First-principles data

When NH4At (space group #44) is calculated with PET-MAD-S 1.6 (machine-learned potential), the volume per atom is 17.9 Å³/atom.
When CuAl2-type Ta2Ni is calculated with PBEsol, the softest optical mode frequency at q = 0 (negative if unstable) is 76.52 cm⁻¹.
When SrMg2Zn2Ga2 (space group R-3m) is calculated with PBEsol, the volume per atom is 20.8 Å³/atom.
When LaYBi2 (space group #166) is calculated with mBEEF, the density of states within about 0.2 eV of the Fermi energy is 0.125 states/eV per atom.
We ran r2SCAN on RhAuCu4 (space group F-43m) and found that its volume per atom is 12.8 Å³/atom.
When PdInSn (space group #131) is calculated with LDA, the volume per atom is 21.5 Å³/atom.
We ran DD-RSH-CAM on BeLiVO4 (space group #82) (ε_biax = +2.25% in the (100) plane, all other strains zero) and found that its calculated smallest direct gap is 7.532 eV.
When BaPt2Cu4 (space group #139) is calculated with MACE-MPA-0 (machine-learned potential) (remark: without LO-TO splitting), the highest optical phonon frequency at Γ is 198 cm⁻¹.